Simulation summary

## Hf0.5Zr0.5O2:Ho (6.25 cat%) in the monoclinic P21/c phase with compensating V_O on 1.56% of sites, stress-free, one quasi-random Hf15Zr15Ho2O63 cell
r2SCAN+rVV10 results
average Bader charge per Ho atom: 2.20 e
average Bader charge per Hf atom: 2.72 e
average Bader charge per Zr atom: 2.68 e
average Bader charge per O atom: -1.35 e